At the r²SCAN on HSE06 geometries level, potassium replacing gallium (K$_{\mathrm{Ga}}$) in wurtzite gallium(III) nitride (charge +1, spin 3/2, about Cs symmetry, nucleus: Ga with 4 N at 1.92 to 1.96 Å, 1.96 Å from the atom with the most spin, mean of 2 alike) (remark: a state with opposed spins is lower; the ground state is unsure; the isotropic part lacks core polarization; in a test radical the isotropic part was over 25% off the all-electron value) shows an isotropic ⁶⁹Ga hyperfine coupling a of -28.4 MHz and an axial ⁶⁹Ga hyperfine coupling b (A∥ = a + 2b) of 0.83 MHz.